{"formula": "orthorhombic Pca2_1 HfO2 with Al and Sc on 6.25% and 6.25% of the cation sites and compensating V_O on 3.12% of the O sites", "case": "zero pressure, single Hf28Al2Sc2O62 SQS realization, uniform (no nucleation or domain walls) switching via Pbcm with through-plane O displacement past the cations", "xc": "PBEsol", "remark": "the same calculation in r2SCAN+rVV10 missed its lab check; real films switch at far lower fields", "intrinsic coercive field from the maximum slope of the switching path, forward [MV/cm]": 17.4, "backward intrinsic coercive field (maximum-slope estimate from the switching path) [MV/cm]": 15.8}
{"formula": "amorphous In-Ga-Zn oxide (In:Ga:Zn = 5:1:3)", "case": "O atom (bonded to 4 In; to 3 In without the defect; 3.14 Å from the defect) at interstitial H (charge -1; as H on metal; nearest metals In at 1.9 Å, In at 2.1 Å, Ga at 2.2 Å, Zn at 3.0 Å and Zn at 3.1 Å)", "xc": "r²SCAN", "remark": "not checked against measurements; a learned potential made the glass; usually not the lowest form at this charge; without the cell's charged background, about 0.2 eV higher per unit of positive charge; with the core hole its sign may differ", "initial-state O 1s core-level shift (CLS) from the mean O binding energy in the defect-free film [eV]": 0.10, "defect-induced initial-state shift in the O 1s binding energy of the same atom [eV]": 0.10}
{"formula": "amorphous-phase InGaZnO4", "case": "O atom (bonded to 1 In, 1 Ga and 2 Zn; 2.95 Å from the defect) at an O vacancy holding two H (charge 0; as two H on metals; the missing O was bonded to 1 In and 2 Ga; nearest metals Ga at 2.0 Å, Ga at 2.0 Å, In at 2.4 Å, Zn at 2.9 Å and Zn at 3.0 Å)", "xc": "r²SCAN", "remark": "such values missed their lab check; a learned potential made the glass", "NQCC C_Q for ¹⁷O [MHz]": -2.44, "EFG tensor asymmetry": 0.44}
{"formula": "MoN", "sg": "Pnma", "case": "Co migration by the vacancy mechanism, on Mo's site, paired with a vacancy of Mo, axes b < c < a, rich limits set by the pure elements or spontaneous vacancies, ignoring other compounds", "xc": "r²SCAN", "remark": "this method missed its lab check; the perfect host can distort, which makes this less sure; diffusion in real samples may be far faster", "Q with thermal equilibrium vacancies (Mo-rich limit) [eV]": 3.29, "Q with thermal equilibrium vacancies (N-rich limit) [eV]": 2.27}